Simulation summary

Formula, Space group, Functional, Result
V5NaSe8, No. 8, DFT-r2SCAN, electron mass (at 5° from the normal to the bc plane) 1.7 m_e; electron mass (at 5° from c) 2.9 m_e; electron mass (along b) 7.0 m_e
CsHgAl2Cl8, R-3, r2SCAN+rVV10, electron mass (in the ab plane) 3.2 m_e; electron mass (along c) 4.5 m_e
ZnN6, No. 5, DFT-r2SCAN, electron mass (along b) 0.86 m_e; electron mass (along c) 1.5 m_e; electron mass (normal to the bc plane) 16 m_e
Fe10OF19, No. 38, r2SCAN+U, electron mass (along a) 11 m_e
C10H14B2CdCl4N2O4, No. 2, r2SCAN+rVV10, electron mass (at 2° from a) 15 m_e
Al2RaS4, No. 66, r2SCAN+rVV10, electron mass (along a) 0.47 m_e; electron mass (along b) 0.60 m_e; electron mass (along c) 1.6 m_e
WCoLaNaO6, No. 4, r2SCAN+U, electron mass (along b) 3.2 m_e; electron mass (along [10−1]) 6.7 m_e
Ba2SiSe4, No. 40, r2SCAN+rVV10, electron mass (along c) 0.43 m_e; electron mass (along a) 0.68 m_e; electron mass (along b) 0.94 m_e